Formula; Symmetry; System; Theory; Result
Ti2Pt2GePb; R3m; -; r2SCAN meta-GGA; min. optical phonon freq. at Γ (imag. as negative) 73.72 cm-1
Y2InSbO7; Ama2; -; r2SCAN meta-GGA; "min. optical phonon freq. at Γ (imag. as negative) 92.61 cm-1; mean high-frequency relative permittivity 4.026; directionally averaged long-wavelength refractive index 2.006"
ordered InAs0.25Sb0.75; Pmm2; -; r2SCAN meta-GGA; min. optical phonon freq. at Γ (imag. as negative) 39.98 cm-1
CsCl-type TiCo; -; ε_biax = +3% in the (110) plane, all other strains zero; DFT (PBEsol); min. optical phonon freq. at Γ (imag. as negative) 204.0 cm-1
Na3Li3TePo2; Imm2; +0.75% [001] uniaxial strain; DFT (PBEsol); "min. optical phonon freq. at Γ (imag. as negative) 41.02 cm-1; mean high-frequency relative permittivity 5.220; directionally averaged long-wavelength refractive index 2.285"
Mg2TiAl; P4/mmm; -; MACE-MPA-0 (machine-learned potential); min. optical phonon freq. at Γ (imag. as negative) 186.3 cm-1
La2Zn2PSbO2; P4mm; +3% [100] uniaxial strain; DFT (PBEsol); min. optical phonon freq. at Γ (imag. as negative) 58.32 cm-1
ZrNiCuAl; F-43m; -; WC; min. optical phonon freq. at Γ (imag. as negative) 118.5 cm-1
Y4Au3Li; P4/mmm; ε_biax = +2.4% in the (001) plane, all other strains zero; r2SCAN meta-GGA; min. optical phonon freq. at Γ (imag. as negative) 28.85 cm-1
PbCdSnSe3; P3m1; at the lattice parameters of PbCdSnS3; DFT (PBEsol); min. optical phonon freq. at Γ (imag. as negative) 69.83 cm-1
rhombohedral double perovskite Ba2BiSbO6; -; -1% equibiaxial strain in (0001); DFT (PBEsol); "min. optical phonon freq. at Γ (imag. as negative) -43.56 cm-1; mean high-frequency relative permittivity 5.490; directionally averaged long-wavelength refractive index 2.343; refractive index difference n_e − n_o -0.029"
alpha-TiPt; -; +1.5% [001] uniaxial strain; HSE06 hybrid DFT; min. optical phonon freq. at Γ (imag. as negative) 72.47 cm-1
strontium thioaluminate; I422; -; SG4; "min. optical phonon freq. at Γ (imag. as negative) 59.94 cm-1; mean high-frequency relative permittivity 4.869; directionally averaged long-wavelength refractive index 2.207; refractive index difference n_e − n_o 0.124"
CsCl-type RhIn; -; +0.8% equibiaxial strain in (110); PET-OMat-S (machine-learned potential); min. optical phonon freq. at Γ (imag. as negative) 151.8 cm-1
Ba2Sb; Fm-3m; -; HSE06 hybrid DFT; min. optical phonon freq. at Γ (imag. as negative) 79.16 cm-1
ordered Mg0.25Cd0.5Hg0.25Se; I-42m; -; DFT (PBEsol); min. optical phonon freq. at Γ (imag. as negative) 33.41 cm-1
Mg6In2N; Fm-3m; -; DFT-LDA; min. optical phonon freq. at Γ (imag. as negative) 87.67 cm-1
L12 Ni3Ge; Pm-3m; -; HSE12s; min. optical phonon freq. at Γ (imag. as negative) 156.0 cm-1
MgYCu4; F-43m; -; HSE12s; min. optical phonon freq. at Γ (imag. as negative) 112.3 cm-1
TaNb2Ge6; C222; -; DFT (PBEsol); "min. optical phonon freq. at Γ (imag. as negative) 90.04 cm-1; e-ph coupling constant 0.579; electron mean free path at 300 K 4.453 nm"
Co2RuSi2; I4/mmm; +2% equibiaxial strain in (001); DFT (PBEsol); min. optical phonon freq. at Γ (imag. as negative) -28.08 cm-1
BaSrCaMoO6; F-43m; -; DFT (PBEsol); "min. optical phonon freq. at Γ (imag. as negative) -161.6 cm-1; mean high-frequency relative permittivity 4.838; directionally averaged long-wavelength refractive index 2.199; refractive index difference n_e − n_o 0.000"
Ba2OPo; P4/nmm; -; r²SCAN+D4; "min. optical phonon freq. at Γ (imag. as negative) 31.64 cm-1; mean high-frequency relative permittivity 5.333; directionally averaged long-wavelength refractive index 2.309; refractive index difference n_e − n_o -0.102"
SbRh3; Pm-3m; +1.2% equibiaxial strain in (001); r2SCAN meta-GGA; min. optical phonon freq. at Γ (imag. as negative) 106.8 cm-1